DFT results

1. Ti4C3N (space group Pm-3m): DFT-PBEsol formation energy -1.21 eV/atom